crystal	system	theory	remark	energy of the transition state less that on the clean surface, both relative to the gas [eV]
the reaction HF* → F* + H* on Mo(110) precovered with 11.6 C per nm²	1.12 nm² cell	RPBE//rev-vdW-DF2	the layer has a lower arrangement that the search missed; the surface itself rearranges; counts from the reactant's rearranged layer; the search may have missed a lower arrangement of the layer; may include a further rebuilding of the surface	0.15
SiH2Cl2* → SiH2Cl* + Cl* on Si-terminated C54-TiSi2(111) with 8.8 Br/nm² preadsorbed	supercell area of 1.36 nm²	r2SCAN+rVV10//rev-vdW-DF2	the same calculation in rev-vdW-DF2 missed its lab check on clean surfaces' barriers; the layer has a lower arrangement that the search missed; the surface itself rearranges; counts from the reactant's rearranged layer; the top may be too high, as its layer is in a higher form than the reactant's; the search may have missed a lower arrangement of the layer; may include a further rebuilding of the surface; the layer is metastable; only an estimate, as no saddle converged; it binds differently on the clean surface; the clean surface's value is doubtful	3.26
reaction AlH3(N(CH3)3)* → AlH2(N(CH3)3)* + H* on Ir(111) precovered with 11.6 F per nm²	supercell area of 1.03 nm²	r2SCAN+rVV10//rev-vdW-DF2	the same calculation in rev-vdW-DF2 missed its lab check on clean surfaces' barriers; the saddle has no imaginary mode on a rigid slab; the clean surface's value is doubtful	-2.28
the reaction Ru(cymene)(chd)* → Ru(cyclo[C(C(CH3)2)CHCHC(CH3)CHCH])(chd)* + H* on Ru(0001) precovered with 3.8 NH per nm²	1.59 nm² cell, chd: 1,3-cyclohexadiene, cymene: p-cymene	rev-vdW-DF2	this method missed its lab check on clean surfaces' barriers; the barrier may be too high, as the path starts above the reactants' lowest state; it binds differently on the clean surface	1.05
the reaction SiH2I2* → SiH2I* + I* on Si-terminated PtSi(011) (axes b < a < c) precovered with 6.3 Cl per nm²	1.58 nm² cell	rev-vdW-DF2	this method missed its lab check on clean surfaces' barriers; the barrier may be too high, as the path starts above the reactants' lowest state; the layer rearranges into a higher form than its reference, and a lower one may exist; it binds differently on the clean surface	1.58
reaction RhCp(CO)2* → Rh(CO)2* + (Cp)* on Rh(111) precovered with 5.1 H per nm²	supercell area of 1.57 nm²	r2SCAN+rVV10//rev-vdW-DF2	the same calculation in rev-vdW-DF2 missed its lab check on clean surfaces' barriers; only an estimate, as no saddle converged; the slab's lower magnetic state isn't used; DFT didn't follow the whole path; the clean surface's value is doubtful; it binds differently on the clean surface	0.09
reaction NbCp(CO)4* → Nb(cyclo[CCHCHCHCH])(CO)4* + H* on Si-terminated NbSi2(10-12) precovered with 15.6 Nb per nm²	supercell area of 2.05 nm²	r2SCAN+rVV10//rev-vdW-DF2	the same calculation in rev-vdW-DF2 missed its lab check on clean surfaces' barriers; the barrier may be too high, as the path starts above the reactants' lowest state; the clean surface was searched harder than the layer; the clean surface's value is doubtful	-6.82
reaction Ni(acac)2* → Ni(acac)* + acac* on Al/Ni-terminated NiAl(110) precovered with 1.8 acac per nm²	1.64 nm² cell, acac: acetylacetonate	RPBE//rev-vdW-DF2	DFT didn't follow the whole path; the clean surface's value is doubtful; it binds differently on the clean surface	1.35
reaction H2* → 2 H* on Si-terminated CoSi2(111) precovered with 16.1 Si per nm²	supercell area of 1.12 nm²	rev-vdW-DF2	this method missed its lab check on clean surfaces' barriers; the clean surface was searched harder than the layer; the clean surface's value is doubtful; it binds differently on the clean surface	0.20
the reaction MoO2Cl2* → MoO2Cl* + Cl* on Si-terminated tetragonal MoSi2(112) precovered with 12.1 O per nm²	1.24 nm² cell	optB88-vdW//rev-vdW-DF2	the same calculation in rev-vdW-DF2 missed its lab check on clean surfaces' barriers; the layer has a lower arrangement that the search missed; the saddle has no imaginary mode on a rigid slab; the surface itself rearranges; the layer rearranges into a higher form than its reference, and a lower one may exist; may include a further rebuilding of the surface; DFT didn't follow the whole path; it binds differently on the clean surface	3.98
elementary step Al(CH3)3* → Al(CH3)2* + CH3* over the Al termination of θ-CuAl2(001) in the presence of 1.6 preadsorbed acac ligands per nm²	1.83 nm² cell, acac: acetylacetonate	rev-vdW-DF2	this method missed its lab check on clean surfaces' barriers; it binds differently on the clean surface; the clean surface's cell may differ in width	0.12
reaction SiCH3* → CH3* + Si* on Co/Si-terminated CoSi(100) precovered with 7.7 O per nm²	supercell area of 1.17 nm²	RPBE//rev-vdW-DF2	the layer has a lower arrangement that the search missed; the surface itself rearranges; counts from the reactant's rearranged layer	0.39
Cl transfer to the surface (MoCl5* → MoCl4* + Cl*) on the Si-terminated Mo3Si(110) slab with a preadsorbed I layer of 5.2 atoms nm⁻²	supercell area of 1.35 nm²	r2SCAN+rVV10//rev-vdW-DF2	the same calculation in rev-vdW-DF2 missed its lab check on clean surfaces' barriers; it binds differently on the clean surface	1.94